{"compound": "short-circuited TiN(111)/ZrO2(001)/TiN(111) capacitor with a polar Pca2_1 film and Ti-terminated electrodes", "system": "8 cation planes thick, rock-salt TiN strained to fit the film, abrupt single-domain model, polarization counted from cubic fluorite, with 1 O added for each outermost cation at its top interface, polarized toward the top interface", "method": "spin-polarized r2SCAN+rVV10 on geometries relaxed without spin", "remark": "not checked against measurements; includes any change in the interface's reconstruction", "oxidation energy of the stoichiometric interface (relative to O2 at 0 K, uncorrected) [eV per O added]": -5.57}
{"compound": "short-circuited RuO2(100)/Hf0.5Zr0.5O2(001)/RuO2(100) capacitor with a polar Pca2_1 film and O-terminated electrodes", "system": "8 cation planes thick, ordered alloy, rutile RuO2 strained to fit the film, abrupt single-domain model, polarization counted from cubic fluorite, with 1 O added for each outermost cation at its top interface, polarized away from the top interface", "method": "LDA on r2SCAN+rVV10 geometries", "remark": "not checked against measurements; an energy is sensitive to spin; the reference film became distorted at an interface; includes any change in the interface's reconstruction", "oxidation energy of the stoichiometric interface (relative to O2 at 0 K, uncorrected) [eV per O added]": 0.17}
{"compound": "short-circuited Ir/o-Hf0.5Zr0.5O2/Ir heterostructure (polar Pca2_1 phase, all layers (111)-oriented)", "system": "6 cation planes thick, ordered alloy, fcc Ir strained to fit the film, abrupt single-domain model, polarization counted from cubic fluorite, with 1/2 O added for each outermost cation at its top interface, polarized toward the top interface", "method": "RPBE on r2SCAN+rVV10 geometries", "remark": "not checked against measurements; includes any change in the interface's reconstruction", "oxidation energy of the stoichiometric interface (relative to O2 at 0 K, uncorrected) [eV per O added]": -1.66}
{"compound": "a shorted capacitor of polar (Pca21) Hf0.5Zr0.5O2 (001) between O-ended IrO2(100) electrodes", "system": "8 cation planes thick, ordered alloy, rutile IrO2 strained to fit the film, abrupt single-domain model, polarization counted from cubic fluorite, with 1 O added for each outermost cation at its top interface, polarized toward the top interface", "method": "spin-polarized r2SCAN+rVV10 on geometries relaxed without spin", "remark": "not checked against measurements; the reference film became distorted at an interface; includes any change in the interface's reconstruction", "oxidation energy of the stoichiometric interface (relative to O2 at 0 K, uncorrected) [eV per O added]": -0.20}
{"compound": "short-circuited TaN(111)/Hf0.5Zr0.5O2(001)/TaN(111) capacitor with a polar Pca2_1 film and Ta-terminated electrodes", "system": "8 cation planes thick, ordered alloy, rock-salt TaN strained to fit the film, abrupt single-domain model, polarization counted from cubic fluorite, with 1/2 O added for each outermost cation at its top interface, polarized away from the top interface", "method": "r2SCAN+rVV10", "remark": "not checked against measurements; an electrode reconstructed; an electrode reconstructed in the reference capacitor; includes any change in the interface's reconstruction", "oxidation energy of the stoichiometric interface (relative to O2 at 0 K, uncorrected) [eV per O added]": -5.47}